| Crystal | Symmetry | Method | Result |
|---|---|---|---|
| ZrMgSc2N | P4/mmm | DFT (r2SCAN) | states at the Fermi level per eV per atom of its element (Sc 3d) 0.58; states at the Fermi level per eV per atom of its element (Zr 4d) 0.77; states at the Fermi level per eV per atom of its element (N 2p) 0.036 |
| Al9Fe2Ba | P6/mmm | DFT (r2SCAN) | states at the Fermi level per eV per atom of its element (Ba 5d) 0.20; states at the Fermi level per eV per atom of its element (Fe 3d) 1.06; states at the Fermi level per eV per atom of its element (Al 3p) 0.30 |
| RbRhPuS3 | P21/m | r2SCAN+rVV10 | states at the Fermi level per eV per atom of its element (Rh 4d) 1.00; states at the Fermi level per eV per atom of its element (Pu 6d) 0.11; states at the Fermi level per eV per atom of its element (Pu 5f) 1.69; states at the Fermi level per eV per atom of its element (S 3p) 0.19 |
| Al2CuY | Cmcm | DFT (r2SCAN) | states at the Fermi level per eV per atom of its element (Y 4d) 0.88; states at the Fermi level per eV per atom of its element (Cu 3d) 0.11; states at the Fermi level per eV per atom of its element (Al 3p) 0.38 |
| Pt2Te2Se | R-3m | r2SCAN+rVV10 | states at the Fermi level per eV per atom of its element (Pt 5d) 0.18; states at the Fermi level per eV per atom of its element (Te 5s) 0.015; states at the Fermi level per eV per atom of its element (Te 5p) 0.35; states at the Fermi level per eV per atom of its element (Se 4p) 0.13 |
| AgPd5Te | P4/mmm | DFT (r2SCAN) | states at the Fermi level per eV per atom of its element (Pd 4d) 0.28; states at the Fermi level per eV per atom of its element (Ag 4d) 0.12; states at the Fermi level per eV per atom of its element (Te 5s) 0.048; states at the Fermi level per eV per atom of its element (Te 5p) 0.47 |
| ZrPaFrTe5 | Pmma | r2SCAN+rVV10 | states at the Fermi level per eV per atom of its element (Pa 6d) 0.056; states at the Fermi level per eV per atom of its element (Pa 5f) 0.77; states at the Fermi level per eV per atom of its element (Zr 4d) 0.22; states at the Fermi level per eV per atom of its element (Te 5s) 0.004; states at the Fermi level per eV per atom of its element (Te 5p) 0.082 |
| AuY5 | C2/m | DFT (r2SCAN) | states at the Fermi level per eV per atom of its element (Y 4d) 0.89; states at the Fermi level per eV per atom of its element (Au 5d) 0.11 |
| PdNiAgO4 | Imma | r2SCAN+U | states at the Fermi level per eV per atom of its element (Ag 4d) 0.27; states at the Fermi level per eV per atom of its element (Ni 3d) 0.15; states at the Fermi level per eV per atom of its element (Pd 4d) 0.045; states at the Fermi level per eV per atom of its element (O 2p) 0.15 |
| Ga2AgNi2 | P4/mbm | DFT (r2SCAN) | states at the Fermi level per eV per atom of its element (Ni 3d) 0.64; states at the Fermi level per eV per atom of its element (Ag 4d) 0.041; states at the Fermi level per eV per atom of its element (Ga 4s) 0.035; states at the Fermi level per eV per atom of its element (Ga 4p) 0.29 |
| CdRbCs2F6 | Fm-3m | DFT (r2SCAN) | states at the Fermi level per eV per atom of its element (Cd 4d) 1.04; states at the Fermi level per eV per atom of its element (F 2p) 0.73 |
| YPtZn3 | P21/m | DFT (r2SCAN) | states at the Fermi level per eV per atom of its element (Y 4d) 0.67; states at the Fermi level per eV per atom of its element (Pt 5d) 0.16; states at the Fermi level per eV per atom of its element (Zn 3d) 0.008 |
| CuZnSe2 | R3m | DFT (r2SCAN) | states at the Fermi level per eV per atom of its element (Cu 3d) 0.57; states at the Fermi level per eV per atom of its element (Zn 3d) 0.024; states at the Fermi level per eV per atom of its element (Se 4p) 0.58 |
| Ga2CuSeS3 | P1 | DFT (r2SCAN) | states at the Fermi level per eV per atom of its element (Cu 3d) 0.99; states at the Fermi level per eV per atom of its element (Ga 4s) 0.009; states at the Fermi level per eV per atom of its element (Ga 4p) 0.036; states at the Fermi level per eV per atom of its element (Se 4p) 0.81; states at the Fermi level per eV per atom of its element (S 3p) 0.47 |
| Al4Pd3Ca2Si | P-4m2 | DFT (r2SCAN) | states at the Fermi level per eV per atom of its element (Ca 3d) 0.42; states at the Fermi level per eV per atom of its element (Pd 4d) 0.19; states at the Fermi level per eV per atom of its element (Al 3p) 0.47; states at the Fermi level per eV per atom of its element (Si 3p) 0.22 |
| Au2RhSc | I-4m2 | DFT (r2SCAN) | states at the Fermi level per eV per atom of its element (Sc 3d) 0.44; states at the Fermi level per eV per atom of its element (Rh 4d) 0.54; states at the Fermi level per eV per atom of its element (Au 5d) 0.070 |